{"formula": "neutral B atom interacting with a neutral Mg atom in vacuum", "case": "lowest-energy electronic solution found, interaction potential in units of the bare nucleus–nucleus Coulomb energy", "xc": "scalar-relativistic r2SCAN", "remark": "not checked against measurements", "screening function at an interatomic distance of 0.7 Å": 0.0563, "screening function at an interatomic distance of 0.8 Å": 0.0421, "screening function at an interatomic distance of 0.9 Å": 0.0327, "screening function at an interatomic distance of 1 Å": 0.0261, "screening function at an interatomic distance of 1.1 Å": 0.0208, "screening function at an interatomic distance of 1.2 Å": 0.0163}